Crystal; System; Method; Remark; Energy change on desorption of the etch product [eV]
α-AlF3(01-12) with one added AlF3 unit; reaction Al(hfac)2* + F* → AlF(hfac)2(g) at the added Al atom (originally bonded to 5 F), 1.92 nm² cell; r2SCAN+rVV10; "not checked against measurements; crowded by its periodic images"; 4.01
(100) surface of δ-ZnCl2; reaction Zn(NMe3)* + 2 Cl* → Zn vacancy + ZnCl2(NMe3)(g) at a top Zn atom (originally bonded to 4 Cl), surface area of 1.82 nm² per cell; HSE06-D3(BJ)//r2SCAN+rVV10; not checked against measurements; 2.41
CuCl2(001); reaction Cu(CH3CN)2* + 2 Cl* → Cu vacancy + CuCl2(CH3CN)2(g) at a top Cu atom (originally bonded to 4 Cl), surface area of 1.67 nm² per cell; RPBE//r2SCAN+rVV10; "not checked against measurements; a lower magnetic state may exist; a state may be metastable; its electronic state is in doubt"; 0.17
chlorinated (-111) facet of m-HfO2 carrying 9.2 Cl per square nanometre; reaction HfH4* → Hf vacancy + HfH4(g) at a top Hf atom (originally bonded to 4 O and 3 Cl), surface area of 1.31 nm² per cell; r2SCAN+rVV10; "not checked against measurements; includes the strain of a crowded layer; may include a rearrangement of the surface"; 6.12
HfF4 in amorphous form; reaction HfBr3* + F* → Hf vacancy + HfFBr3(g) at a top Hf atom (originally bonded to 6 F), surface area of 1.39 nm² per cell; rev-vdW-DF2//r2SCAN+rVV10; "not checked against measurements; a state may be metastable; one site of one small amorphous model"; 1.91
clean (100) surface of MgO; reaction MgCl2(CO)* + 2 H* (on O) → Mg vacancy holding 2 H + MgCl2(CO)(g) at a top Mg atom (originally bonded to 5 O), surface area of 1.41 nm² per cell; RPBE//r2SCAN+rVV10; "not checked against measurements; a state may be metastable"; 1.42
MgCl2(10-14); reaction Mg(NMe3)2* + 2 Cl* → Mg vacancy + MgCl2(NMe3)2(g) at a top Mg atom (originally bonded to 5 Cl), 1.56 nm² cell; rev-vdW-DF2//r2SCAN+rVV10; "not checked against measurements; a state may be metastable"; 1.85
fluorinated (-111)-oriented slab of monoclinic ZrO2 with 18.0 × 10¹⁴ fluorine atoms per cm²; reaction ZrI4* → Zr vacancy + ZrI4(g) at a top Zr atom (originally bonded to already come out onto the surface, 6.4 Å from its site, and has 6 F), surface: rebuilt, cell area: 1.33 nm²; ωB97M-V//r2SCAN+rVV10; "not checked against measurements; a state may be metastable; includes a rearrangement of the surface; the surface has many rebuilt forms, and lower ones may exist; the surface is metastable, as it has a lower form"; 2.27
LaF3(0001); reaction La(NMe2)* + 2 F* → La vacancy + LaF2(NMe2)(g) at a top La atom (originally bonded to 9 F), surface area of 1.33 nm² per cell; HSE06-D3(BJ)//r2SCAN+rVV10; not checked against measurements; 5.63
HfF4(100); reaction Hf(hfac)2* + 2 F* → Hf vacancy + HfF2(hfac)2(g) at a top Hf atom (originally bonded to 6 F), 1.52 nm² cell; ωB97M-V//r2SCAN+rVV10; "not checked against measurements; a state may be metastable; crowded by its periodic images"; 4.08
adatom on Rh(111); reaction Rh(hfac)* → Rh(hfac)(g) at the added Rh atom (originally bonded to 3 Rh), surface area of 1.55 nm² per cell; RPBE//r2SCAN+rVV10; "not checked against measurements; a structure isn't fully relaxed; another spin state is close in energy; its electronic state is in doubt; r2SCAN+rVV10's magnetism here may be an artefact"; 1.30
ScF3(100) at its fivefold site; reaction Sc(NH3)* + 3 F* → Sc vacancy + ScF3(NH3)(g) at a top Sc atom (originally bonded to 5 F), surface area of 1.62 nm² per cell; rev-vdW-DF2//r2SCAN+rVV10; "not checked against measurements; the vacancy's form may be peculiar to r2SCAN+rVV10"; 5.28
NiCl2(10-14); reaction Ni(N2H4)2* + 2 Cl* → Ni vacancy + NiCl2(N2H4)2(g) at a top Ni atom (originally bonded to 5 Cl), surface area of 1.44 nm² per cell; r2SCAN+rVV10; "not checked against measurements; another spin state is close in energy"; 3.72
HfOF2 in amorphous form; reaction Hf(hfac)3* + F* → Hf vacancy + HfF(hfac)3(g) at a top Hf atom (originally bonded to 6 F), surface area of 1.39 nm² per cell; ωB97M-V//r2SCAN+rVV10; "not checked against measurements; a state may be metastable; crowded by its periodic images; one site of one small amorphous model"; 3.12
fluorinated β-Ga2O3(010), with 11.6 F per nm²; reaction Ga(TMEDA)* + 3 F* → Ga vacancy + GaF3(TMEDA)(g) (TMEDA = tetramethylethylenediamine) at a top Ga atom (originally bonded to 3 F and 2 O), 1.37 nm² cell; RPBE//r2SCAN+rVV10; "not checked against measurements; the surface is metastable, as it has a lower form"; 1.17
fluorinated α-Al2O3(0001), with 10.2 F per nm²; reaction Al(py)* + 3 F* → Al vacancy + AlF3(py)(g) (py = pyridine) at a top Al atom (originally bonded to 3 F and 3 O), in a rebuilt form of the surface, 1.37 nm² cell; r2SCAN+rVV10; "not checked against measurements; a state may be metastable; the starting site has a lower form; the surface has many rebuilt forms, and lower ones may exist"; 5.20